First-principles data

Calculations on the reaction CH3CH(CH3)O* → CH3C(CH3)O* + H* on Rh(111) with RPBE//rev-vdW-DF2 (remark: not checked against measurements) yield a ΔEr (each adsorbed species calculated separately) of 0.15 eV. With RPBE//rev-vdW-DF2, we obtain for the elementary step *NH3 + *F → *NH2 + *HF on the Si-terminated (011) surface of PtSi (b < a < c setting) (remark: not checked against measurements) a ΔEr (each adsorbed species calculated separately) of 1.52 eV. With r2SCAN+rVV10//rev-vdW-DF2, we obtain for surface decomposition of SiCl3I* to SiCl3* + I* on the Si termination of Mo3Si(110) (remark: not checked against measurements; an adsorbed state has a lower form, perhaps behind a barrier) a ΔEr (each adsorbed species calculated separately) of -1.33 eV. Calculations on the reaction Mo(acac)* + O* → Mo(CH3C(O)CC(CH3)O)* + OH* on Mo(110) (acac: acetylacetonate) with rev-vdW-DF2 (remark: this method puts whole depositions too far uphill) yield a ΔEr (each adsorbed species calculated separately) of 0.75 eV. Calculations on Ta(CH3)2Cl2* → Ta(CH3)Cl2* + CH3* on Al-terminated Al3Ta(110) with rev-vdW-DF2 (remark: this method puts whole depositions too far uphill) yield a ΔEr (each adsorbed species calculated separately) of 0.15 eV. Calculations on the reaction Ru(cymene)* + O* → Ru* + cyclo[C(CH(CH3)2)CH(O)CHC(CH3)CHCH]* on Ru(0001) (cymene: p-cymene) with rev-vdW-DF2 (remark: this method puts whole depositions too far uphill) yield a ΔEr (each adsorbed species calculated separately) of 1.14 eV. With RPBE//rev-vdW-DF2, we obtain for the reaction cyclo[CCHCHCHCH]* → CHCHCHCCH* on Si-terminated MnP-type RhSi(011) (axes b < a < c) (remark: not checked against measurements) a ΔEr (each adsorbed species calculated separately) of 0.83 eV. With HSE06-D3(BJ)//r2SCAN+rVV10, we obtain for the etch step (*Ge)(*GeH)(*Si)SiH + H2O2(g) → (*Ge)(*GeH)SiH(OH) + *Si(OH) (H2O2 breaking the Si-Si back bond) on H-terminated Si0.5Ge0.5(100)-(2×1) with one H per dimer atom (reactant geometry at Si: r(Si–H) = 1.49, r(Si–Si) = 2.36, r(Si–Ge) = 2.40 and 2.45 Å, scissile bond 2.36 Å, A_cell = 1.22 nm²) (remark: not checked against measurements; one random arrangement of the alloy) an energy of the product state with respect to the non-interacting reactants of -4.10 eV. With ωB97M-V//r2SCAN+rVV10, we obtain for the reaction [C2H3O2]* + Ti(NMe2)4 → NMe2* + [C2H3O2]Ti(NMe2)3 (Ti(NMe2)4 = tetrakis(dimethylamido)titanium) at a full inhibitor layer of acetic acid (bound by AcOH + OH* → C2H3O2* + H2O; 3.4 per nm²) on amorphous SiO2 with 4.1 OH/nm² (slab cell with a surface area of 1.45 nm²) (remark: not checked against measurements; one patch of a glass that a learned potential made; the slab has a lower form) a reaction energy to the adsorbed products, relative to the separated reactants of -0.33 eV. Calculations on the reaction Si-H + H2O → Si-OH + H2 of one molecule with one Si-H bond in a-Si:H with 10 at.% H (H12Si108 model) (at one 1.5 Å bond picked for a low transition state, with the attacked Si bonded to H at 1.50, Si at 2.32, Si at 2.37 and Si at 2.38 Å, and the leaving H to 1 Si) with rev-vdW-DF2 on r2SCAN+rVV10 geometries (remark: the same calculation in r2SCAN+rVV10 missed its lab check on reaction energies; a learned potential made the glass; some cells of the glass have a lower form) yield a net reaction energy (zero at infinitely separated molecule and glass, byproduct evolved as free gas, exothermic negative) of -0.62 eV. With optB88-vdW//rev-vdW-DF2, we obtain for AlHBr2(ads) → AlBr2(ads) + H(ads) on Al-terminated γ-TiAl(110) (remark: this method puts whole depositions too far uphill) a ΔEr (each adsorbed species calculated separately) of -0.42 eV. Calculations on the reaction CHNH* → HCN* + H* on Ni/Si-terminated NiSi(111) with rev-vdW-DF2 (remark: not checked against measurements) yield a ΔEr (each adsorbed species calculated separately) of -0.21 eV. With r2SCAN+rVV10, we obtain for the reaction Si-N + NH3 → Si-NH2 + H-N of one molecule with one Si-N bond in amorphous SiN:H containing 20 at.% hydrogen (modeled as Si44N62H26) (cleavage of one 1.78 Å bond selected for a low-lying TS, attacked Si coordinated to 1 H and 3 N, departing N to 3 Si at 107° and 120° relative to the cleaved bond) (remark: this method missed its lab check on reaction energies; the glass is a bond-switching model) a ΔEr with respect to the isolated gas molecule and the empty glass host (exothermic if < 0) of -0.77 eV. Calculations on the reaction Hf(OiPr)4 → Hf(OiPr)3* + OiPr* (Hf(OiPr)4 = tetraisopropoxohafnium) on amorphous Al2O3 with 7.2 OH/nm² (slab cell with a surface area of 2.22 nm²) with rev-vdW-DF2//r2SCAN+rVV10 (remark: not checked against measurements; one patch of a glass that a learned potential made; other bonds change too; the slab has a lower form) yield a reaction energy to the adsorbed products, relative to the separated reactants of -2.40 eV. With r2SCAN+rVV10, we obtain for the reaction [I]* + HfCl4 → Cl* + [I]HfCl3 at a full inhibitor layer of iodoethane (bound by EtI → C2H5* + I*; 1.7 per nm²) on amorphous HfO2 with 6.7 OH/nm² (slab cell with a surface area of 1.19 nm²) (remark: not checked against measurements; one patch of a glass that a learned potential made) an overall reaction energy, separated reactants to separated products of 1.26 eV. Calculations on the reaction Ir(EtCp)(cod)* → Ir(EtCp)* + cod* on Ir(111) (cod: 1,5-cyclooctadiene) with r2SCAN+rVV10//rev-vdW-DF2 (remark: this method puts whole depositions too far uphill) yield a ΔEr (each adsorbed species calculated separately) of -2.54 eV. With RPBE//rev-vdW-DF2, we obtain for surface decomposition of SiBrI2* to SiI2* + Br* on the Si termination of NbSi2(10-12) (remark: not checked against measurements; the surface itself rearranges) a ΔEr (each adsorbed species calculated separately) of -0.41 eV. With optB88-vdW//r2SCAN+rVV10, we obtain for the reaction Hf(MeCp)2Me(OMe) → Hf(MeCp)2(OMe)* + Me* (Hf(MeCp)2Me(OMe) = methoxo(methyl)bis(methylcyclopentadienyl)hafnium) at a full inhibitor layer of butanethiol (bound by BuSH → C4H9S* + ½ H2; 6.1 per nm²), less one molecule per cell, on bare (111) face of copper (slab cell with a surface area of 1.48 nm²) (remark: not checked against measurements; a product has no bond to the surface, and might desorb; a surface atom is drawn up, over an unknown barrier) a reaction energy to the adsorbed products, relative to the separated reactants of 0.83 eV. With RPBE//rev-vdW-DF2, we obtain for H elimination from adsorbed cyclo[CH(CH2CH3)CH2CH2CH2CH2] to adsorbed cyclo[C(CH2CH3)CH2CH2CH2CH2] plus adsorbed H on the Si-terminated NiSi2(111) surface (remark: not checked against measurements) a ΔEr (each adsorbed species calculated separately) of 0.17 eV. With rev-vdW-DF2//r2SCAN+rVV10, we obtain for the reaction N-H* + Ru(dmpd)2 → N-Ru(dmpd)* + Hdmpd (Ru(dmpd)2 = bis(2,4-dimethylpentadienyl)ruthenium) on (3 NH2 + 1 NH3) per 4 top Al atoms on AlN(0001) (slab cell with a surface area of 1.00 nm²) (remark: not checked against measurements; the polar slab has an unscreened field) a reaction energy to the adsorbed products, relative to the separated reactants of 1.51 eV, an overall reaction energy, separated reactants to separated products of 2.91 eV, an overall reaction energy, separated reactants to separated products (annealed surface) of 0.15 eV and a desorption energy of the gaseous by-product of 1.40 eV. With rev-vdW-DF2//r2SCAN+rVV10, we obtain for the reaction Si-H* + SiH3Me → Si-SiH2Me* + H2 (SiH3Me = methylsilane) on Si(100)-(2×1) with two H per dimer, one on each dimer atom (slab cell with a surface area of 1.18 nm²) (remark: not checked against measurements) a reaction energy to the adsorbed products, relative to the separated reactants of -0.30 eV, an overall reaction energy, separated reactants to separated products of -0.25 eV and a desorption energy of the gaseous by-product of 0.05 eV. With rev-vdW-DF2 on r2SCAN+rVV10 geometries, we obtain for the reaction Si-C + H2S → Si-SH + H-C of one molecule with one Si-C bond in a-SiCN:H (39 at.% H, Si36N22C28H54) (single typical site: bond length 1.9 Å, Si under attack with 1 N and 3 C neighbors, departing C with 1 H and 3 Si neighbors and angles to the bond of 104°, 110° and 121°) (remark: the same calculation in r2SCAN+rVV10 missed its lab check on reaction energies; the glass is a bond-switching model) a ΔEr with respect to the isolated gas molecule and the empty glass host (exothermic if < 0) of 1.98 eV. With r2SCAN+rVV10, we obtain for the reaction SiCl2(g) → SiCl2* (addition to dangling bonds; one Si atom bonds to the bare site) at a bare Si atom on otherwise H-passivated 4H-SiC(0001) (neighbouring Si site occupied by H, cell area 0.98 nm²) (remark: not checked against measurements) an overall reaction energy, from the separated reactants to the product of -1.63 eV. With RPBE//r2SCAN+rVV10, we obtain for the reaction Cl* + H* → HCl(g) (recombinative desorption) at neighbouring atoms of two dimers in one row (Si-Cl and Si-H) on otherwise clean Si0.25Ge0.75(001)-2×1, strained to the lattice of Si (−3.0%) (2.36 nm² cell) (remark: not checked against measurements; a state with two lone dangling bonds may have a lower, spin-polarized form; one random arrangement of the alloy) an energy of reaction to the separated products of 2.00 eV, a reaction energy to the adsorbed products, before desorption of 2.03 eV and a desorption energy of the gaseous product of -0.03 eV. Calculations on CH3CH2CH(a) → CH3CH2C(a) + H(a) on the Al-terminated (001) face of θ-CuAl2 with RPBE//rev-vdW-DF2 (remark: not checked against measurements) yield a ΔEr (each adsorbed species calculated separately) of 0.36 eV. Calculations on the reaction SiH3* → SiH* + H2(g) (elimination from an adsorbed fragment; the group's H leaves with one of its own H atoms) at the two atoms of one dimer (Ge-SiH3 and Ge-H) on otherwise hydrogen-covered germanium (001)-(2×1) surface (lateral cell area of 2.56 nm²) with rev-vdW-DF2//r2SCAN+rVV10 (remark: not checked against measurements) yield an energy of reaction to the separated products of 1.75 eV, a reaction energy to the adsorbed products, before desorption of 1.71 eV and a desorption energy of the gaseous product of 0.04 eV. Calculations on the reaction N-H* + MoO2Cl2 → N-MoO2Cl* + HCl at a full inhibitor layer of butylamine (bound by BuNH2 → C4H11N*; 1.7 per nm²) on a-Si3N4 surface bearing 4.3 NH2 groups and 4.3 NH groups per nm² (slab cell with a surface area of 1.16 nm²) with optB88-vdW//r2SCAN+rVV10 (remark: not checked against measurements; its edge-sharing tetrahedra may be unusually reactive; one patch of a glass that a learned potential made; the separated products may be too high; the slab has a lower form) yield an overall reaction energy, separated reactants to separated products of -0.30 eV. With rev-vdW-DF2, we obtain for surface decomposition of CH2CH* to C2H2* + H* on the Si termination of Mo5Si3(110) (remark: not checked against measurements) a ΔEr (each adsorbed species calculated separately) of -0.37 eV. Calculations on the reaction Ta-O + H2O → Ta-OH + H-O of one molecule with one Ta-O bond in amorphous Ta2O5 (at one 2.05 Å bond picked as typical, with the attacked Ta bonded to 6 O, and the leaving O to 3 Ta at angles of 108° and 124° to the bond) with PBE0-D3(BJ) on r2SCAN+rVV10 geometries (remark: the same calculation in r2SCAN+rVV10 missed its lab check on reaction energies; a learned potential made the glass; other bonds change too; the search is unsure in glasses with a metal; the attacked bond doesn't fully break) yield a ΔEr with respect to the isolated gas molecule and the empty glass host (exothermic if < 0) of 0.09 eV. Calculations on the reaction WCl4* → WCl3* + Cl* (further dissociation; following WCl5 → WCl4* + Cl*; the grafted W is bonded to four W of the surface) on bare W(110) (1.13 nm² cell) with r2SCAN+rVV10 (remark: not checked against measurements; other bonds change too) yield an energy of reaction of -1.58 eV. Calculations on the reaction pyridine → C5H4N* + H* (by C-H scission, on the surface's metal atoms) on clean TiN(100) (slab cell with a surface area of 1.16 nm²) with RPBE//r2SCAN+rVV10 (remark: not checked against measurements; its electronic state is in doubt) yield a reaction energy to the adsorbed products, relative to the separated reactants of 0.53 eV. Calculations on the elementary step CH3CH2CH2* + * → CH3CH2CH* + H* on Co(0001) with RPBE//rev-vdW-DF2 (remark: not checked against measurements) yield a ΔEr (each adsorbed species calculated separately) of -0.18 eV.